Computed values

## wurtzite beryllia, K-for-Be substitution (K(Be))
r2SCAN meta-GGA results
number of unpaired electrons in the 0 charge state: 1
number of unpaired electrons in the -1 charge state: 0.0

## ordered In0.25Al0.75As (P-43m, cubic), Cd-for-In substitution (Cd(In)), atomically ordered alloy
r2SCAN meta-GGA results
number of unpaired electrons in the 0 charge state: 1
number of unpaired electrons in the -1 charge state: 0.0
local magnetic moment on the Cd atom in charge state 0, within its PAW sphere: 0.04 μB

## rhombohedral lanthanum aluminum oxide, Ga-for-La substitution (Ga(La))
r2SCAN meta-GGA results
number of unpaired electrons in the +2 charge state: 0.0
number of unpaired electrons in the +1 charge state: 1
number of unpaired electrons in the 0 charge state: 0.0
number of unpaired electrons in the -2 charge state: 0.0

## cubic strontium titanium oxide, As-for-O substitution (As(O))
r2SCAN meta-GGA results
number of unpaired electrons in the +7 charge state: 0.0
number of unpaired electrons in the +6 charge state: 1
number of unpaired electrons in the +5 charge state: 0.0
number of unpaired electrons in the +3 charge state: 0.0
number of unpaired electrons in the +1 charge state: 0.0
number of unpaired electrons in the -1 charge state: 0.0

## ordered Mg0.75Cd0.25Te (P-43m, cubic), Li-for-Mg substitution (Li(Mg)), atomically ordered alloy
r2SCAN+rVV10 results
number of unpaired electrons in the +1 charge state: 0.0
number of unpaired electrons in the 0 charge state: 1
number of unpaired electrons in the -1 charge state: 0.0

## ordered Mg0.5Zn0.5O (Pmc2_1, orthorhombic), S-for-O substitution (S(O)), chemically ordered alloy, host site 2a with 2 Mg/2 Zn coordination, d_avg = 1.98 Å
r2SCAN meta-GGA results
number of unpaired electrons in the +2 charge state: 0.0
number of unpaired electrons in the +1 charge state: 1
number of unpaired electrons in the 0 charge state: 0.0
local magnetic moment on the S atom in charge state +1, within its PAW sphere: 0.22 μB

## ZrSiO4 (I41/amd), W on Zr's site
r2SCAN meta-GGA results
remark: the spin is unsure
number of unpaired electrons in the +2 charge state: 0.0
number of unpaired electrons in the +1 charge state: 1
number of unpaired electrons in the 0 charge state: 2
number of unpaired electrons in the -1 charge state: 1
local magnetic moment on the W atom in charge state +1, within its PAW sphere: 0.86 μB
local magnetic moment on the W atom in charge state 0, within its PAW sphere: 1.73 μB

## 1T-hafnium disulphide, Cd-for-Hf substitution (Cd(Hf))
r2SCAN+rVV10 results
number of unpaired electrons in the 0 charge state: 0.0
number of unpaired electrons in the -1 charge state: 1
number of unpaired electrons in the -2 charge state: 0.0